Q: What does DFT-HSE06 give for a randomly substituted solid solution of Al1.75Sc0.25O3 [R-3c, no. 167]?
A: The theoretical band gap is 6.87 eV.

Task: estimate the DFT-r2SCAN result for a randomly substituted solid solution of Zn0.5Mn0.5Se [F-43m, no. 216].
Answer: mixing energy 11.8 meV/atom, interaction parameter 0.094 eV per shared site, net spin moment 0.00 μB/atom, density 4.84 g/cm³ and volume above Vegard's law 0.3 %

Q: What does r²SCAN+rVV10 with HSE06 band edges give for Ga vacancy in Ga2SbSe4 [P4/nnc] (site 4d at 0.25 0.75 0, in the growth that favours it most)?
A: The formation energy with Fermi level at valence band top (charge -1) is 3.25 eV and the formation energy with Fermi level at valence band top (charge -3) is 4.24 eV.

Q: What does r²SCAN with HSE06 band edges give for a missing Ba atom (v_Ba) in Pt2BaS3 [P4_12_12, no. 92] (at the defect's most favorable μ limit) (remark: further charges may be stable)?
A: The formation energy with Fermi level in mid gap is 0.62 eV.

Q: What does DFT-r2SCAN give for a (001) slab of Ti3SiC [Cmcm, no. 63] (top layer TiSi, then Ti)?
A: The work function is 4.06 eV.

Q: What does r²SCAN+U give for a (10-14) slab of SrNiSe2O8 [R-3, no. 148] (top layer O, then O and O)?
A: The theoretical gap at face is 3.71 eV.

Q: What does DFT-r2SCAN give for a neutral missing Mn atom (v_Mn) in Al3MnSc3Si2 [P-62m, no. 189] (Mn-rich conditions)?
A: The defect formation energy is 1.25 eV.

Task: estimate the DFT-HSE06 result for a (110) slab of ordered Ga0.875Al0.125Sb [F-43m, no. 216] (top layer Ga4Sb4, then Ga3AlSb4, from the bulk band edges).
Answer: electron affinity 3.92 eV

Q: What does DFT-HSE06 give for Nb on the Hf site (Nb_Hf) in HfEr2S5 [Pnma, no. 62] (remark: 4f levels left out)?
A: The transition level above valence band (+1/0) is 1.14 eV, the transition level below conduction band (+1/0) is 0.93 eV, the transition level above valence band (0/-1) is 1.72 eV and the transition level below conduction band (0/-1) is 0.35 eV.

Task: estimate the DFT-r2SCAN result for a (100) slab of NiVP [Pnma, no. 62] (top layer V, then Ni).
Answer: work function 3.59 eV

Task: estimate the r²SCAN with HSE06 band edges result for N on the O site (N_O) in LiZn(CO3)(OH) [Pmn2_1, no. 31] (Wyck. 2a, frac. coords. 0 0.15 0.2) (remark: further charges may be stable).
Answer: unpaired electrons (charge 0) 1 and unpaired electrons (charge -1) 0.00

Task: estimate the DFT-HSE06 result for a (110) slab of zircon-type yttrium orthoarsenate [I4_1/amd, no. 141] (top layer 2 O, then YAs, from the bulk band edges).
Answer: ionization potential 9.24 eV

Task: estimate the DFT-r2SCAN result for a (101) slab of Ga2CuAgSe4 [I-4, no. 82] (top layer Se, then Ga, from the bulk band edges).
Answer: ionization potential 5.37 eV

Task: estimate the DFT-r2SCAN result for a (110) slab of Sn2Ag3Ge3P6 [I-43m, no. 217] (top layer 2 Ag, then Ge2P3, from the bulk band edges).
Answer: ionization potential 4.74 eV

Task: estimate the DFT-HSE06 result for a (010) slab of Ba2GeSe4 [P2_1/m, no. 11] (top layer Se, then Ba2GeSe2, from the bulk band edges).
Answer: ionization potential 5.86 eV

Q: What does r²SCAN+rVV10 give for Mg3CdTe4 [P-43m]?
A: The nearest neighbours (Mg–Te) is 2.79 Å and the nearest neighbours (Cd–Te) is 2.83 Å.